crystal; system; theory; remark; ¹⁷⁷Hf A-tensor eigenvalue of smallest magnitude [MHz]; ¹⁷⁷Hf A-tensor eigenvalue of intermediate magnitude [MHz]; ¹⁷⁷Hf principal hyperfine coupling constant (largest in magnitude) [MHz]
monoclinic HfO2; complex formed by a Ba dopant on a Hf site and a Nb dopant on a Hf site, charge -2, spin 1/2, about C1 symmetry, nucleus: Hf with 7 O at 2.05 to 2.25 Å, 3.49 Å from the atom with the most spin; HSE; "hardly checked against measurements for such a metal; the isotropic part lacks core polarization"; 6.75; 7.23; 7.89